Calculated properties

At the r2SCAN+rVV10 level, RuPtBe2 in Fm-3m shows an E<sub>f</sub> of -0.51 eV atom⁻¹. According to G0W0 from r2SCAN, with spin-orbit coupling where it matters, averaged at 300 K, over all directions, Ti3SnO8 in P2 has a direction-averaged hole mass from G0W0 of 2.70 m₀. At the r2SCAN+rVV10 level, orthorhombic GaSbS<sub>3</sub>(010) surface in Cmc2<sub>1</sub>, #36 shows an E<sub>vac</sub> − E<sub>VBM</sub> of 5.92 eV. According to r2SCAN, tetragonal FeCo<sub>2</sub> in I4/mmm, #139 has a bulk modulus B<sub>0</sub> of 200 GPa. According to Boltzmann transport at a constant relaxation time (r2SCAN's bands fitted to HSE06's, with spin-orbit coupling), FeSi-type RuSi has a thermoelectric power for 10²¹ electrons/cm³ at 600 K assuming a constant relaxation time of -235 μV/K, a conductivity effective mass m*<sub>c</sub> at 600 K for a hole concentration of 10²¹ cm⁻³ of 1.60 m₀, a thermopower at 600 K for hole doping of 10²¹ cm⁻³ within the constant scattering time approximation of 153.2 μV/K, a best-to-worst-axis S²σ ratio at 600 K, at the electron concentration that maximises the best-axis S²σ of 1.0, a best-to-worst-axis S²σ ratio at 600 K, at the hole concentration that maximizes the best-axis S²σ of 1.0 and an electron complexity factor at 600 K and n = 10²¹ cm⁻³ of 6.9. According to B3LYP, Mg2CdTeSe2 in Cmc21 (remark: without LO-TO splitting) has a highest Γ-point phonon frequency of 277 1/cm. At the r2SCAN level, orthorhombic Mn<sub>5</sub>Co(100) surface in Cmmm, #65 shows a surface energy σ of 1.74 J/m2. At the r2SCAN level, cubic TaMn<sub>3</sub> in Fm-3m, #225 shows a cell volume per atom of 14.9 Å³ per atom.